Calculated properties

OH-terminated amorphous HfO2 (6.7 OH nm⁻²), surface O atom (bonded to 2 H and Hf; donating an H bond to O; 1.1 Å below the adsorbate-free surface's top heavy atom) beside intact adsorbed TaCl5, adsorption density 0.84 nm⁻²
functional: r²SCAN ΔSCF on r²SCAN+rVV10 geometries
remark: its lab check passed, but had no case like this; one small patch, and a learned potential made the glass; a bond of the surface opens
oxygen 1s ionisation energy referred to the adsorbate-free surface's vacuum level after calibration against a single measured line: 538.08 eV
O 1s binding energy shift relative to the substrate peak: 3.73 eV
ΔBE_initial(O 1s) vs. substrate peak: 2.10 eV
final-state relaxation term in BE(O 1s) − BE(substrate O 1s): 1.63 eV

(101)-oriented α-cristobalite SiO2 with a single-silanol surface concentration of 4.9 × 10¹⁴ cm⁻², surface O atom (bonded to Si, and to Si of the adsorbate; 0.1 Å above the adsorbate-free surface's top heavy atom) beside the adsorbed product of the step O-SiH(NMe2)2* + H2O → O-SiH(NMe2)(OH)* + HNMe2 (earlier: SiH(NMe2)3 binds at O-H and loses NMe2 as HNMe2), adsorption density 0.61 nm⁻²
functional: HSE06 ΔSCF on r²SCAN+rVV10 geometries
remark: its lab check passed, but had no case like this; the product may have lower forms
oxygen 1s ionisation energy referred to the adsorbate-free surface's vacuum level after calibration against a single measured line: 537.78 eV
O 1s binding energy shift relative to the substrate peak: -0.17 eV

OH-terminated amorphous Al2O3 (7.2 OH nm⁻²), surface O atom (bonded to H and 2 Al; donating an H bond to O; 2.5 Å below the adsorbate-free surface's top heavy atom) beside intact adsorbed InCl3, adsorption density 0.90 nm⁻²
functional: r²SCAN ΔSCF on r²SCAN+rVV10 geometries
remark: its lab check passed, but had no case like this; one small patch, and a learned potential made the glass; the surface is metastable, as it has a lower form; a bond of the surface opens
oxygen 1s ionisation energy referred to the adsorbate-free surface's vacuum level after calibration against a single measured line: 537.90 eV
O 1s binding energy shift relative to the substrate peak: 1.87 eV
ΔBE_initial(O 1s) vs. substrate peak: 1.27 eV
final-state relaxation term in BE(O 1s) − BE(substrate O 1s): 0.60 eV